First-principles data

When lacunar spinel GaNb₄S₈ (r2SCAN-relaxed structure) is calculated with r2SCAN + Boltzmann transport with a constant mean free path (remark: this method missed its lab check), the Hall carrier density at 295 K from the absolute value of the average Hall coefficient is 0.669 ×10²² cm⁻³ and the μ_H(295 K) per nm of mean free path is 2.13 cm²/(V s).

When substitutional Ge on an Ga site near the amorphous HfO₂/amorphous InGa₃Zn₂O₈ interface (3.3 Å from interface 1 on the amorphous InGa₃Zn₂O₈ side) is calculated with TASK (remark: one site in one model; shallow levels aren't counted; includes a wider rearrangement of the stack), the thermodynamically stable charge state for all Fermi levels in the gap of amorphous InGa₃Zn₂O₈ is 1 e.

We ran r2SCAN on N-for-O substitution in a monoclinic HfO₂(010) stack with TiN(001) electrodes on both sides and 3.7 extra O per nm² (site in the monoclinic-phase HfO₂ film with 3 Hf bonds, 10.0 Å from the electrode's outermost plane at interface 1, 9.4×10¹³ cm⁻²) (remark: one site in one model; not checked against measurements) and found that its formation energy at the Fermi energy of the electrode, using N₂ and O₂ molecules as chemical potential references is 4.09 eV.

When a near-interface oxygen vacancy at SiO₂/4H-SiC(1-100) (a-SiO₂ side, 4.6 Å from interface 2, site with 2 Si nearest neighbors) is calculated with HSE06 (remark: one site in one model; shallow levels aren't counted), the stable charge state in the p-type limit (E_F at the top of the 4H-SiC valence band) is 2 e and the most stable charge state when E_F lies at the CBM of 4H-SiC is 0.00 e.